Zn4SeS3 in P-43m, Te on S's site, an ordered alloy; DFT-HSE06 (remark: a further charge may be stable; a charge may not be stable); highest thermodynamically stable charge state 1 e; lower end of the stable charge-state range 0.00 e